DFT results

transition-state theory on HSE06-D3(BJ)//r2SCAN+rVV10 gives the reaction Cl* + H* → HCl(g) (recombinative desorption) at neighbouring atoms of two dimers in one row (Si-Cl and Si-H) on otherwise clean Si(001)-2×1, strained by +3.0% in its plane (2.51 nm² cell) (remark: r2SCAN+rVV10 missed its lab check on barriers; a bare dimer is flat rather than buckled in some state; a lower path may exist; on this stretched face a flat dimer may be lower; the products lie above the transition state; the saddle may be that of another motion) a log₁₀ of the first-order rate constant for barrier crossing at 400 °C, in s⁻¹ of -4.2, a log₁₀ of the first-order rate constant for barrier crossing at 600 °C, in s⁻¹ of 0.0, a log₁₀ of the first-order rate constant for barrier crossing at 800 °C, in s⁻¹ of 2.6 and a log₁₀ of the first-order rate constant for barrier crossing at 1000 °C, in s⁻¹ of 4.4.